First-principles data

1. tetragonal NiRh2O4, substitutional Br impurity at the O site, 1 out of 16: r²SCAN (remark: doubtful: the reference from which the result counts may be unsound) energy of substitution 1.53 eV
2. SrMg2P2 (space group P-3m1): HSE a-axis length 4.294 Å, lattice parameter c 7.242 Å, calculated density 2.845 g/cm^3, average nearest-neighbor distance ⟨dNN⟩ 2.703 Å, shortest interatomic distance 2.595 Å
3. YPtZnAl2 (space group I4mm), neutral H interstitial, 25 atoms per supercell: TM near-Fermi-level density of states (DOS, window half-width ≈ 0.4 eV) 0.472 states/eV per atom
4. WAl5 (space group P6322), Mo substituting for Al (site 3 of 3), 1 in 30: r²SCAN+SOC near-Fermi-level density of states (DOS, window half-width ≈ 0.4 eV) 0.270 states/eV per atom
5. Zr6AuBi2 (space group P31m), substitutional Hf impurity at the Zr site (11-fold site), 1 out of 18: GGA-PBEsol near-Fermi-level density of states (DOS, window half-width ≈ 0.4 eV) 0.732 states/eV per atom
6. RbAg3Br6 (space group P1): SOGGA11 computed largest energy gap near the Fermi level 2.483 eV, computed energy separation between the highest filled and lowest empty states 0.000 eV
7. Ta3TiC2Sn2 (11-20) surface (space group P3m1), 4.8 Å thick: HSE near-Fermi-level density of states (DOS, window half-width ≈ 0.2 eV) 0.239 states/eV per atom
8. In5GaP4As2 (space group P3m1), neutral As-on-P antisite defect (site 2 of 4), 36 atoms per supercell: r²SCAN average displacement of first-nearest-neighbor atoms away from the defect site 0.060 Å, maximum atomic displacement in the host lattice 0.062 Å
9. Co2NiPd (space group Pmm2): GGA-PBEsol near-Fermi-level density of states (DOS, window half-width ≈ 0.4 eV) 1.111 states/eV per atom, spin polarization ratio near the Fermi energy -70.26 %, largest atomic spin magnetic moment 1.767 μB, mL (most magnetic element) 0.074 μB, excess enthalpy over a mechanical mixture of P-6m2 CoNi and P-6m2 CoPd 17.57 meV/atom
10. Ti3SiO8 (space group Cm), substitutional vanadium impurity at the Ti site (5-fold site), 1 out of 9: r²SCAN energy of substitution 2.01 eV
11. Zr8Bi (space group I4/mmm): HSE near-Fermi-level density of states (DOS, window half-width ≈ 0.2 eV) 0.907 states/eV per atom
12. ZrNiSi2 (space group Cmcm): SevenNet-l3i5 (machine-learned potential) (remark: without LO-TO splitting) highest optical phonon frequency at Γ 490 1/cm
13. Zr3AgZn2 (space group P4/mmm): MS-PBEl near-Fermi-level density of states (DOS, window half-width ≈ 0.4 eV) 0.849 states/eV per atom
14. HfTaSSe3 (space group P3m1), neutral Hf-site vacancy, pure-element reservoirs, 24-atom supercell: MS0 (remark: doubtful: it includes the strain energy of another functional's geometry) E_form 6.84 eV
15. Cd5HgTe6 (space group R3), neutral Te-site vacancy (site 3 of 4), 24 atoms per supercell: r²SCAN computed largest energy gap near the Fermi level 0.894 eV, computed energy separation between the highest filled and lowest empty states 0.894 eV
16. Ti2NbGe6 (space group C222): HSEsol computed bandgap 0.00 eV
17. Mg3PtPd (space group Cmcm): HSE (remark: doubtful: it includes the strain energy of another functional's geometry) E_f -0.77 eV atom⁻¹
18. K4InBr5 (space group I4/m): HISS computed bandgap 3.95 eV
19. In2Sn7 (10-11) surface (space group P-31m), 8.5 Å thick: HSE12s+SOC computed bandgap 0.00 eV
20. Ba2CrO3F (100) surface (space group P4/nmm), 9.8 Å thick: HISS computed bandgap 3.06 eV
21. BaPtIn3 (100) surface (space group P4/nmm), 9.6 Å thick: vdW-DF3-opt1 (remark: doubtful: it includes the strain energy of another functional's geometry) specific surface energy 0.81 J m⁻²
22. Zr2Pt2GaSb (space group I-42d): HSE (remark: doubtful: it includes the strain energy of another functional's geometry) E_f -1.23 eV atom⁻¹
23. Hf3PtSe8 (space group P-3m1), neutral Hf interstitial, 36-atom cell, from the pure elements: r²SCAN+D3(BJ) E_form -0.57 eV
24. Nb3Co2RuSi3 (space group Amm2): r²SCAN calculated density 7.792 g/cm^3, average nearest-neighbor distance ⟨dNN⟩ 2.447 Å, a-axis length 3.684 Å, b-axis length 10.76 Å, lattice parameter c 6.255 Å, average distance between Ru and its 12 nearest neighbours 2.696 Å
25. CuAu-ordered CuInS2 (space group P-4m2), substitutional Ir impurity at the In site, 1 out of 8: r²SCAN net μ_spin per cell 2 μB, largest atomic spin magnetic moment 0.984 μB
26. In4Al3P6Sb (space group P1), substitutional Ge impurity at the P site (site 1 of 6), 1 out of 12: GGA-PBEsol computed largest energy gap near the Fermi level 0.858 eV, computed energy separation between the highest filled and lowest empty states 0.000 eV
27. Sr3Bi2S4Te2 (space group R-3m), substitutional Cs impurity at the Sr site (site 2 of 2), 1 out of 9: GGA-PBEsol (remark: doubtful: the moment doesn't fit the electron count, so bands are partly filled on this k-mesh) net μ_spin per cell 0.565 μB, largest atomic spin magnetic moment 0.224 μB
28. YSc2N (space group R-3m): GGA-PBEsol Debye temperature from elastic constants 370.2 K
29. Ti4O5 (space group I4/m), Cd substituting for Ti, 1 in 16: r²SCAN near-Fermi-level density of states (DOS, window half-width ≈ 0.4 eV) 0.389 states/eV per atom
30. NbWMo2Co12 (space group Imm2), neutral Mo-on-Co antisite (site 1 of 6), 32-atom cell: r²SCAN near-Fermi-level density of states (DOS, window half-width ≈ 0.4 eV) 0.690 states/eV per atom, spin polarization ratio near the Fermi energy -12.76 %, net μ_spin per cell 12.86 μB, largest atomic spin magnetic moment 1.021 μB
31. Rb2NaLiTe2 (space group P-4m2): TASK computed bandgap 4.65 eV
32. ZrSe2I2, substitutional Hf impurity at the Zr site in a sheet, 16.7% Hf-doped: HSE12s computed largest energy gap near the Fermi level 2.149 eV, computed energy separation between the highest filled and lowest empty states 2.149 eV